First-principles data

| Compound | Symmetry | System | Functional | Electron work function [eV] |
|---|---|---|---|---|
| Zr₆O₂N | #58 | (0 0 1) facet | DFT (r2SCAN) | 2.94 |
| AlNb₃ | #86 | (1 1 0) facet | DFT (r2SCAN) | 4.13 |